crystal	system	functional	remark	result
lone Au adatom on 1.5% biaxially compressed Cu(111)	-	transition-state theory on PBEsol with r²SCAN+rVV10's prefactor	not checked against measurements; only a scale, as the barrier is under 3 kT	adatom hop rate per path along the easy diffusion direction at 25 °C 1.4e+11 s⁻¹; adatom hop rate per path along the easy diffusion direction at 100 °C 2.2e+11 s⁻¹; adatom hop rate per path along the easy diffusion direction at 250 °C 3.5e+11 s⁻¹; adatom hop rate per path along the easy diffusion direction at 400 °C 4.5e+11 s⁻¹
fluorinated α-Al2O3(0001), with 15.3 bridging F per nm², then modified (O replaced by 2 F: 0.7 per nm²)	recoil ejection of AlF from the surface, kick along the outward normal to the group AlF as a whole with ligands that it shared with its neighbours, which has 2 Al-O, 3 Al-F and 1 F-Al bonds to the surface and whose Al lies 3.50 Å below the highest atom, 1.37 nm² cell at 0 K, one trajectory after a recoil of 13.75 eV	r²SCAN molecular dynamics	may be off, as the trajectory didn't conserve energy well	polar ejection angle θ of Al2F6 at the moment of escape 38 degrees; E_trans,∥(Al2F6) on clearing the surface 0.24 eV; internal (rotational + vibrational) kinetic energy of the ejected Al2F6 as it comes clear 2.66 eV; total kinetic energy of the slab atoms at the moment the Al2F6 comes clear 1.67 eV; largest slab-atom displacement at the moment the ejected Al2F6 comes clear 0.53 Å